ωB97M-V/SMD//B3LYP-D4 predicts that the first transition state in the aqueous cleavage of the Al-As bond of Al(OH)2(H2O)-AsH2 (a cluster model of AlAs) by HCl (3 further explicit waters, etchant at 1 mol/L, its parts already together, direct path with no adduct; at this point: H transfer) has an Al-As Wiberg bond order (bond to the leaving group) of 0.69, an intrinsic atomic orbital (IAO) charge on the Al center of 1.37 e and an IAO-derived partial atomic charge on the As being displaced of -0.09 e.